Simulation summary

With scalar-relativistic Hartree-Fock, we obtain for a two-atom system of uncharged Be and Cd in free space (lowest electronic state found, relative to the separated-atom limit) (remark: not checked against measurements) a V(r = 0.4 Å) of 777.3 eV, a V(r = 0.45 Å) of 567.6 eV, a V(r = 0.5 Å) of 427.1 eV, a V(r = 0.6 Å) of 257.3 eV, a V(r = 0.7 Å) of 158.9 eV and a V(r = 0.8 Å) of 97.29 eV.